InGeS3 [C2/m, #12], biaxially strained by -2% in the (001) plane by r²SCAN+D3(BJ) (remark: doubtful: two programs disagree under rVV10) -> lattice constant c 10.38 Å, shortest distance from S to its first shell of neighbours 2.211 Å, strain normal to the (001) plane 2.683 %
CaMoS4 [I4_1/a, #88] by LDA -> hole mass (harmonic mean over directions) 0.990 m_e, shear modulus (Hill average) 13.99 GPa, Young's modulus (Hill average) 38.36 GPa, elastic constant C11 76.82 GPa, elastic constant C12 40.04 GPa